First-principles data

cubic VFeCoGe [F-43m, no. 216], ε_[111] = -0.75%, uniaxial
functional: LDA
density of states within about 0.2 eV of the Fermi energy: 0.533 states/eV per atom
mean Fermi speed: 1.924 10⁵ m/s
spin polarization around the Fermi energy: 75.73 %
maximum spin magnetic moment on a single atom: 1.026 μB

rhombohedral FeVO3 [R3c, no. 161], ε_biax = -3% in the (0001) plane
functional: PBEsol
remark: doubtful
density of states within about 0.2 eV of the Fermi energy: 0.728 states/eV per atom
spin polarization around the Fermi energy: -28.24 %
maximum spin magnetic moment on a single atom: 2.311 μB
strain-induced change in total energy: 11.97 meV atom⁻¹
mean in-plane stress σ∥ (positive = tensile): 3.573 GPa

tetragonal Fe2Pt [I4/mmm, no. 139]
functional: PBE
density of states within about 0.2 eV of the Fermi energy: 0.886 states/eV per atom
mean Fermi speed: 3.401 10⁵ m/s
spin polarization around the Fermi energy: -70.02 %
maximum spin magnetic moment on a single atom: 2.756 μB

tetragonal dihafnium nitride (Hf2N) [P4_2/mnm, no. 136]
functional: optB88-vdW
density of states within about 0.2 eV of the Fermi energy: 0.435 states/eV per atom

tetragonal gallium(III) phosphide (GaP) [P4/mmm, no. 123]
functional: PBEsol
density of states within about 0.2 eV of the Fermi energy: 0.483 states/eV per atom
mean Fermi speed: 11.74 10⁵ m/s

LaTiPb [P63/mmc]
functional: PBE
density of states within about 0.2 eV of the Fermi energy: 1.239 states/eV per atom

orthorhombic CoCuSi2 [Pmn2_1, no. 31], ε_biax = -0.75% in the (100) plane
functional: PBEsol
density of states within about 0.2 eV of the Fermi energy: 0.372 states/eV per atom

Nb2MoReSeS7, sheet, -1.5% biaxial strain in its plane
functional: r2SCAN
density of states within about 0.2 eV of the Fermi energy: 0.326 states/eV per atom
strain-induced change in total energy: 7.262 meV atom⁻¹
average in-plane stress (tensile positive): -2.515 N/m

hexagonal indium(II) sulfide (InS) [P6_3/mmc, no. 194], initialized in the wurtzite phase
functional: optB86b-vdW
density of states within about 0.2 eV of the Fermi energy: 0.490 states/eV per atom
mean Fermi speed: 5.672 10⁵ m/s
relative energy vs. the P63/mmc polymorph: 193.6 meV atom⁻¹

orthorhombic HfTi2TaSi4 [Pmmm, no. 47], at 4 GPa
functional: r2SCAN
density of states within about 0.2 eV of the Fermi energy: 0.525 states/eV per atom

rhombohedral CuZn [R-3m, no. 166]
functional: SCAN
density of states within about 0.2 eV of the Fermi energy: 0.262 states/eV per atom
mean Fermi speed: 12.02 10⁵ m/s

trigonal SnReTe4 [P3m1, no. 156]
functional: LDA
density of states within about 0.2 eV of the Fermi energy: 0.855 states/eV per atom

alpha-Sn [Fd-3m]
functional: r²SCAN+rVV10
density of states within about 0.2 eV of the Fermi energy: 0.027 states/eV per atom

trigonal AgIn [P3m1, no. 156], ε_biax = +0.8% in the (0001) plane
functional: LDA
remark: doubtful: the k-mesh, or the interpolation on it, may be too coarse
density of states within about 0.2 eV of the Fermi energy: 0.345 states/eV per atom

monoclinic Ga2AlSb3 [C2/m, no. 12], ε_biax = +1% in the (001) plane
functional: PBEsol
density of states within about 0.2 eV of the Fermi energy: 0.350 states/eV per atom
strain-induced change in total energy: 1.855 meV atom⁻¹
mean in-plane stress σ∥ (positive = tensile): 1.328 GPa

LaZnSbS [P4/nmm]
functional: PBE
density of states within about 0.2 eV of the Fermi energy: 0.127 states/eV per atom
Hill-averaged shear modulus GH: 12.03 GPa
Young's modulus E in the Hill approximation: 32.58 GPa
elastic tensor component C11: 62.23 GPa
elastic tensor component C12: 41.02 GPa
elastic tensor component C13: 29.89 GPa

cubic elemental silver (Ag) [Fm-3m, no. 225]
functional: PBE+rVV10L
remark: doubtful
density of states within about 0.2 eV of the Fermi energy: 0.263 states/eV per atom

tetragonal Rb2PdAgF6 [I4/mmm, no. 139], ε_[001] = -2%, uniaxial
functional: PBE
density of states within about 0.2 eV of the Fermi energy: 0.382 states/eV per atom

orthorhombic ordered Zr0.5Ti0.5Si2 [F222, no. 22], ε_biax = -1.6% in the (010) plane
functional: PBE
density of states within about 0.2 eV of the Fermi energy: 0.350 states/eV per atom
strain-induced change in total energy: 10.35 meV atom⁻¹
mean in-plane stress σ∥ (positive = tensile): -6.913 GPa

monoclinic carborundum (SiC) [Cm, no. 8]
functional: GFN1-xTB (tight binding)
density of states within about 0.2 eV of the Fermi energy: 0.263 states/eV per atom

orthorhombic Mo3Fe3Sn2 [Amm2, no. 38], ε_[001] = +2.4%, uniaxial
functional: PBEsol
density of states within about 0.2 eV of the Fermi energy: 0.662 states/eV per atom
spin polarization around the Fermi energy: -0.02 %
maximum spin magnetic moment on a single atom: 2.253 μB
strain-induced change in total energy: 4.210 meV atom⁻¹
axial stress under uniaxial loading (tensile positive): 3.654 GPa

hexagonal CdIn2HfO6 [P-6m2, no. 187]
functional: r²SCAN+rVV10
density of states within about 0.2 eV of the Fermi energy: 0.106 states/eV per atom

hexagonal ordered Si0.5Ge0.5 [P6_3/mmc, no. 194]
functional: r²SCAN+rVV10
density of states within about 0.2 eV of the Fermi energy: 0.337 states/eV per atom
mean Fermi speed: 11.81 10⁵ m/s
relative energy vs. the Imm2 polymorph: 430.2 meV atom⁻¹

rhombohedral Ti4VCN4 [R3m, no. 160]
functional: PBE
density of states within about 0.2 eV of the Fermi energy: 0.468 states/eV per atom

hexagonal NbMoN2 [P6_3/mmc, no. 194]
functional: PBE
density of states within about 0.2 eV of the Fermi energy: 0.353 states/eV per atom

NbSSe, nanosheet, biaxial strain ε∥ = -3%
functional: LDA
density of states within about 0.2 eV of the Fermi energy: 0.879 states/eV per atom
strain-induced change in total energy: 27.37 meV atom⁻¹
average in-plane stress (tensile positive): -4.640 N/m

monoclinic ZrTi2PtSi4 [Pm, no. 6], ε_biax = -1.5% in the (001) plane
functional: PBEsol
density of states within about 0.2 eV of the Fermi energy: 0.543 states/eV per atom
strain-induced change in total energy: 3.326 meV atom⁻¹
mean in-plane stress σ∥ (positive = tensile): -2.569 GPa

hexagonal AsNbS4 [P-6m2, no. 187]
functional: PBE+D3(BJ)
density of states within about 0.2 eV of the Fermi energy: 0.669 states/eV per atom

CaPt5 [P6/mmm]
functional: PBE
density of states within about 0.2 eV of the Fermi energy: 0.612 states/eV per atom

Pt3Zn3Ge2 [Pm], -2.4% biaxial strain in the (001) plane, other dimensions held
functional: PBEsol
density of states within about 0.2 eV of the Fermi energy: 0.311 states/eV per atom
strain-induced change in total energy: 17.50 meV atom⁻¹
mean in-plane stress σ∥ (positive = tensile): -7.941 GPa

ZnO [P4/nmm]
functional: r²SCAN+rVV10
remark: doubtful
density of states within about 0.2 eV of the Fermi energy: 0.024 states/eV per atom

orthorhombic Sc2Ta2GaAs [F222, no. 22]
functional: PBE
remark: doubtful
density of states within about 0.2 eV of the Fermi energy: 0.379 states/eV per atom